- CH3C(C)CC(CH)CH3* on Ru(10-11): rev-vdW-DF2 nearest surface Ru distance from adsorbate C 2.04 angstrom, longest carbon-carbon bond length in the adsorbate 1.51 angstrom